DFT results

Calculations on orthorhombic In2Ga2AlN5 (space group C2221, #20) with GGA-PBE yield a longest center-to-vertex distance in the N coordination polyhedron of 2.162 Å.

Calculations on orthorhombic Nb5C2N3 (space group Immm, #71) (biaxially strained by +1.2% in the (001) plane) with GGA-PBE yield a longest center-to-vertex distance in the N coordination polyhedron of 2.282 Å and a strain along the (001) plane normal of -1.012 %.

Calculations on In3AlN4 (space group Pm) (-1.5% biaxial strain in the (001) plane) with r²SCAN yield a longest center-to-vertex distance in the N coordination polyhedron of 2.224 Å and a strain along the (001) plane normal of 1.271 %.

Calculations on Ta3CN2 (space group Amm2) (+0.5% biaxial strain in the (010) plane) with GGA-PBEsol yield a longest center-to-vertex distance in the N coordination polyhedron of 2.177 Å and a strain along the (010) plane normal of -0.344 %.

With r²SCAN, we obtain for monoclinic Ti2V2CN (space group C2/m, #12) (biaxially strained by +0.5% in the (001) plane) a longest center-to-vertex distance in the N coordination polyhedron of 2.074 Å and a strain along the (001) plane normal of -0.300 %.

With GGA-PBE, we obtain for orthorhombic Sc2InAlN4 (space group Pmmm, #47) (biaxially strained by +0.75% in the (001) plane) a longest center-to-vertex distance in the N coordination polyhedron of 2.367 Å and a strain along the (001) plane normal of -0.344 %.

With r2SCAN+rVV10, we obtain for orthorhombic AlB3N4 (space group Imm2, #44) (under 2 GPa pressure) a longest center-to-vertex distance in the N coordination polyhedron of 1.563 Å and a ΔV/V of -4.660 %.

Calculations on Sc2AlN3 (space group Immm) (+1.5% biaxial strain in the (001) plane) with r²SCAN yield a longest center-to-vertex distance in the N coordination polyhedron of 2.259 Å and a strain along the (001) plane normal of -0.594 %.

With rev-vdW-DF2, we obtain for AlB5N6 (space group Amm2) (at 4.5 GPa) a longest center-to-vertex distance in the N coordination polyhedron of 1.536 Å and a ΔV/V of -8.966 %.

Calculations on monoclinic Hf3ZrN4 (space group C2/m, #12) (uniaxial [010] strain of +3%) with r²SCAN yield a longest center-to-vertex distance in the N coordination polyhedron of 2.328 Å and a ⟨ε⊥⟩ of -0.826 %.

Calculations on orthorhombic HfNb3N4 (space group Pmm2, #25) (biaxially strained by -1.5% in the (010) plane) with GGA-PBEsol yield a longest center-to-vertex distance in the N coordination polyhedron of 2.214 Å and a strain along the (010) plane normal of 0.850 %.

Calculations on monoclinic La5N4Sb (space group C2/m, #12) (biaxially strained by -0.5% in the (010) plane) with GGA-PBEsol yield a longest center-to-vertex distance in the N coordination polyhedron of 2.708 Å and a strain along the (010) plane normal of 0.402 %.